Task: estimate the DFT (r2SCAN) result for Ti solute in intermetallic RhAl (space group #221) (rich limits set by the pure elements or spontaneous vacancies, ignoring other compounds) (remark: this method missed its lab check; this route is in doubt).
Answer: equilibrium activation energy of diffusion by Rh vacancies, from its most stable site (Rh-rich) 9.07 eV and equilibrium activation energy of diffusion by Rh vacancies, from its most stable site (Al-rich) 3.72 eV